First-principles data

When a rhodium-on-lead substitution (Rh_Pb) in galena (lead sulfide) (1 in every 16 substituted) is calculated with PET-OMat-S (machine-learned potential), the energy of substitution is 2.22 eV.
When a scandium-on-calcium substitution (Sc_Ca) in PtCaSiGe₂ in I4mm, no. 107 (1 in every 5 substituted) is calculated with DFT (LDA) (remark: doubtful: it includes the strain energy of another functional's geometry), the energy of substitution is 0.83 eV.
When a tin-on-niobium substitution (Sn_Nb) (site 2 of 2) in niobium diselenide in P6₃/mmc, no. 194 (1 in every 12 substituted) is calculated with vdW-DF-C09 (remark: doubtful: it includes the strain energy of another functional's geometry), the energy of substitution is 3.30 eV.
When a tin-on-germanium substitution (Sn_Ge) in Ti₂Ge in I4/mmm, no. 139 (1 in every 10 substituted) is calculated with DFT-PBEsol, the energy of substitution is 1.10 eV.
We ran PET-OMat-S+D3(BJ) (machine-learned potential) on a bromine-on-tellurium substitution (Br_Te) (site 2 of 2) in TaTe₂H in R3m, no. 160 (1 in every 32 substituted) and found that its energy of substitution is -0.44 eV.
When Pb substituting for Mg (12-fold site) in Mg2Ge in P4/nmm (1 in 16) is calculated with DFT (LDA) (remark: doubtful: it includes the strain energy of another functional's geometry), the energy of substitution is 1.17 eV.
When a magnesium-on-indium substitution (Mg_In) in In₃Au₂PtSc₃ in P31m, no. 157 (1 in every 9 substituted) is calculated with PET-OMat-S (machine-learned potential), the energy of substitution is 0.06 eV.
When Ge substituting for Ga in V6IrGa in Pm-3 (1 in 4) is calculated with hybrid DFT (HSE06), the energy of substitution is -0.53 eV.
When Au substituting for Cu in MgCuO2 in Cmme (1 in 8) is calculated with DFT (r2SCAN), the energy of substitution is 2.54 eV.
When Cu substituting for Pb in zero-dimensional perovskite Cs4PbBr6 in R-3c (1 in 4) is calculated with optPBE-vdW (remark: doubtful: it includes the strain energy of another functional's geometry), the energy of substitution is 2.58 eV.
We ran DFT (LDA) on Te substituting for Se (site 2 of 3) in ZrPt2S3Se3 in P3m1 (1 in 12) (remark: doubtful: it includes the strain energy of another functional's geometry) and found that its energy of substitution is 0.32 eV.
When an indium-on-antimony substitution (In_Sb) in Hf₂Sc₃Sb₃ in P6₃/mcm, no. 193 (1 in every 12 substituted) is calculated with DFT (r2SCAN), the energy of substitution is 1.13 eV.